Calculated properties

Q: What does DFT-r2SCAN give for an O atom (bonded to 1 In, 1 Ga and 1 Zn; 1.73 Å from the defect) at an O vacancy holding two H (charge +2; as one H on metal and a hydroxyl; the missing O was bonded to 2 In, 1 Ga and 1 Zn; nearest metals In at 2.0 Å, Zn at 2.1 Å, Ga at 2.3 Å, In at 2.8 Å and Zn at 3.2 Å) in amorphous InGaZnO4 (remark: not checked against measurements; a learned potential made the glass; without the cell's charged background, about 0.2 eV higher per unit of positive charge; with the core hole its sign may differ)?
A: The O 1s binding energy shift in the initial-state approximation, relative to the O mean in the pristine film is 0.16 eV and the ΔE_B(O 1s, initial state) with respect to the same site in the defect-free cell is 0.43 eV.